Simulation summary

crystal & functional & remark & result \\
\hline
tetragonal Si$_{3}$Ge(112) [diamond structure (110)]/rhombohedral KLaTe$_{2}$(10$\bar{1}$4) interface & r2SCAN+rVV10 & - & interface separation energy 0.689 J m-2; shortest distance across the interface 2.62 angstrom; interface dipole Δ 1.66 eV \\
fcc Pd(111)/rhombohedral ScCl$_{3}$(0001) interface & r2SCAN+rVV10 & this method failed a lab check: work of separation & interface separation energy 0.484 J m-2 \\
cubic LaP(100)/hexagonal GdInO$_{3}$(10$\bar{1}$0) interface & r2SCAN+rVV10 & - & interface separation energy 2.06 J m-2; shortest distance across the interface 2.35 angstrom; interface dipole Δ 0.734 eV \\
P42/mnm RuO2(110) on Cmcm CaTi2O4(001) & r2SCAN+rVV10 & - & interface separation energy 2.42 J m-2; shortest distance across the interface 2.17 angstrom; contact potential 2.81 eV \\
face-centered cubic Ag(100)/monoclinic Pd$_{7}$Se$_{2}$(10$\bar{1}$) interface, coincidence cell 2 & r2SCAN+rVV10 & - & interface separation energy 2.34 J m-2; shortest distance across the interface 2.55 angstrom; contact potential -0.773 eV \\
Pnma PtSi(011) on P6/mmm BaAg5(10-10) & r2SCAN+rVV10 & - & interface separation energy 2.20 J m-2; shortest distance across the interface 2.39 angstrom; contact potential 2.19 eV \\
cubic RuAl(110)/Pu2C3-type Y$_{2}$C$_{3}$(110) interface & r2SCAN+rVV10 & - & interface separation energy 2.82 J m-2; shortest distance across the interface 1.90 angstrom; contact potential 1.87 eV \\
cubic YIr$_{2}$(100)/rhombohedral SnSb$_{2}$Te$_{4}$(0001) interface & r2SCAN+rVV10 & this method failed a lab check: work of separation & interface separation energy 2.07 J m-2 \\
rhombohedral RbDyO$_{2}$(0001)/hexagonal MoSe$_{2}$(0001) interface & r2SCAN+rVV10 & - & interface separation energy 0.332 J m-2; shortest distance across the interface 3.72 angstrom; interface dipole Δ -2.82 eV \\
P63mc CuI(10-10) on P42/mnm SnO2(110) & r2SCAN+rVV10 & - & interface separation energy 0.798 J m-2; shortest distance across the interface 1.95 angstrom; interface dipole Δ -0.910 eV \\
zinc-blende BeTe(110)/triclinic Ca$_{2}$V$_{2}$O$_{7}$(001) interface & r2SCAN+rVV10 & - & interface separation energy 0.745 J m-2; shortest distance across the interface 1.54 angstrom; interface dipole Δ -0.193 eV \\
hexagonal MoS$_{2}$(0001)/cubic SiC$_{2}$N$_{4}$(111) interface & r2SCAN+rVV10 & - & interface separation energy 0.0561 J m-2; shortest distance across the interface 2.30 angstrom; interface dipole Δ -0.743 eV \\